Simulation summary

- ScCu<sub>2</sub>InO<sub>4</sub> (No. 164), uniaxial [1-100] strain of +2%, laterally clamped: PBE (remark: doubtful) hole effective mass m<sub>h</sub>* harmonically averaged over directions 2.773 m_e
- CsPd<sub>2</sub>O<sub>3</sub> (No. 166): PBEsol (remark: doubtful) hole effective mass m<sub>h</sub>* harmonically averaged over directions 1.026 m_e
- 4H-ZnS (P63mc), +1.6% biaxial strain in the (10-10) plane, other dimensions held: PBE+D4 hole effective mass m<sub>h</sub>* harmonically averaged over directions 0.427 m_e [measured: unstrained ZnS (phase not stated): hole mass = 0.58 m_e (300 K, zincblende and wurtzite not distinguished)]
- h-boron nitride, P = 1.5 GPa: LDA (remark: doubtful) hole effective mass m<sub>h</sub>* harmonically averaged over directions 0.864 m_e
- MgSn5O6 (Pm), at 2.5 GPa: TPSS hole effective mass m<sub>h</sub>* harmonically averaged over directions 0.779 m_e
- Sc3TaO7 (C2221): PBE hole effective mass m<sub>h</sub>* harmonically averaged over directions 1.945 m_e
- ordered In<sub>0.5</sub>Ga<sub>0.5</sub>Se (No. 156): rev-vdW-DF2 (remark: doubtful: the gap is so narrow that the bands may be inverted) hole effective mass m<sub>h</sub>* harmonically averaged over directions 0.097 m_e
- Ba2BiTaO6 (R-3), -2% biaxial strain in the (0001) plane: vdW-DF2 hole effective mass m<sub>h</sub>* harmonically averaged over directions 0.463 m_e, strain energy 9.057 meV/atom, mean in-plane stress σ<sub>∥</sub> (positive = tensile) -4.225 GPa
- Sc<sub>3</sub>GaAl<sub>2</sub>N<sub>6</sub> (No. 38), (100) plane strained biaxially by -1.2%: PBEsol hole effective mass m<sub>h</sub>* harmonically averaged over directions 0.404 m_e, strain energy 4.286 meV/atom, mean in-plane stress σ<sub>∥</sub> (positive = tensile) -4.770 GPa
- ordered YSc<sub>0.5</sub>In<sub>0.5</sub>N<sub>2</sub> (No. 119): AM05 hole effective mass m<sub>h</sub>* harmonically averaged over directions 0.404 m_e
- RbTlF<sub>4</sub> (No. 127): LDA hole effective mass m<sub>h</sub>* harmonically averaged over directions 1.139 m_e
- YAlSi<sub>2</sub>O<sub>7</sub> (No. 5): PBEsol (remark: doubtful) hole effective mass m<sub>h</sub>* harmonically averaged over directions 2.567 m_e
- Rb<sub>2</sub>BaZnF<sub>6</sub> (No. 123): rSCAN (remark: doubtful) hole effective mass m<sub>h</sub>* harmonically averaged over directions 0.960 m_e
- InGa7P5As3 (Cm): r2SCAN hole effective mass m<sub>h</sub>* harmonically averaged over directions 0.180 m_e
- PbPN<sub>3</sub> (No. 38): PBE hole effective mass m<sub>h</sub>* harmonically averaged over directions 0.843 m_e
- ordered Ge<sub>0.25</sub>Si<sub>0.75</sub>O<sub>2</sub> (No. 42): PBEsol (remark: doubtful) hole effective mass m<sub>h</sub>* harmonically averaged over directions 1.621 m_e
- pyrochlore Y<sub>2</sub>Mn<sub>2</sub>O<sub>7</sub>, (001) plane strained biaxially by +1.5%: PBEsol (remark: doubtful) hole effective mass m<sub>h</sub>* harmonically averaged over directions 1.925 m_e
- Ca<sub>2</sub>BiTaO<sub>6</sub> (No. 87): PBEsol hole effective mass m<sub>h</sub>* harmonically averaged over directions 0.466 m_e
- titanium(IV) oxide-II, -0.5% strain applied along the [001] axis: GFN1-xTB (tight binding) hole effective mass m<sub>h</sub>* harmonically averaged over directions 1.058 m_e, strain energy 0.149 meV/atom, uniaxial stress (tension positive) -1.141 GPa [measured: unstrained TiO2 (anatase, I41/amd): hole mass = 0.8 m_e]
- ordered Ga<sub>0.5</sub>Al<sub>0.5</sub>P (No. 156), P = 2 GPa: PBE hole effective mass m<sub>h</sub>* harmonically averaged over directions 0.326 m_e
- Hf2ZrTiO8 (Pm), +3% biaxial strain in the (010) plane: PBE hole effective mass m<sub>h</sub>* harmonically averaged over directions 1.249 m_e
- SrPbZrSnO<sub>6</sub> (No. 82): WC (remark: doubtful) hole effective mass m<sub>h</sub>* harmonically averaged over directions 1.924 m_e
- ordered PbZr<sub>0.5</sub>Ti<sub>0.5</sub>O<sub>3</sub> (No. 123): PBE hole effective mass m<sub>h</sub>* harmonically averaged over directions 0.419 m_e
- Ga<sub>2</sub>AlN<sub>3</sub> (No. 8), (100) plane strained biaxially by +1.5%: PBEsol hole effective mass m<sub>h</sub>* harmonically averaged over directions 0.518 m_e, strain energy 5.412 meV/atom, mean in-plane stress σ<sub>∥</sub> (positive = tensile) 5.258 GPa
- InGa<sub>2</sub>P<sub>3</sub> (No. 156): WC hole effective mass m<sub>h</sub>* harmonically averaged over directions 0.191 m_e
- K3Cl2Br (P-3m1), -1% biaxial strain in the (0001) plane: SCAN hole effective mass m<sub>h</sub>* harmonically averaged over directions 1.443 m_e
- bismuth sulphide, 2D sheet, +1% in-plane biaxial strain: GLLB-SC hole effective mass m<sub>h</sub>* harmonically averaged over directions 1.160 m_e
- tetragonal barium metatitanate, +1% strain applied along the [001] axis: PBEsol (remark: doubtful) hole effective mass m<sub>h</sub>* harmonically averaged over directions 1.244 m_e
- ordered Ta<sub>0.5</sub>Nb<sub>0.5</sub>VO<sub>5</sub> (No. 6), P = 5 GPa: revPBE hole effective mass m<sub>h</sub>* harmonically averaged over directions 2.586 m_e
- ordered Mg<sub>0.5</sub>Zn<sub>0.5</sub>O (No. 31), (001) biaxial strain, ε<sub>∥</sub> = +2%, ε<sub>⊥</sub> = 0: PBE hole effective mass m<sub>h</sub>* harmonically averaged over directions 0.860 m_e, strain energy 8.249 meV/atom, mean in-plane stress σ<sub>∥</sub> (positive = tensile) 5.085 GPa
- HfSi<sub>2</sub>C<sub>3</sub> (No. 119): PBEsol (remark: doubtful: the gap is so narrow that the bands may be inverted) hole effective mass m<sub>h</sub>* harmonically averaged over directions 0.616 m_e
- Cd3Zn3S5Se (P3m1): LDA hole effective mass m<sub>h</sub>* harmonically averaged over directions 0.306 m_e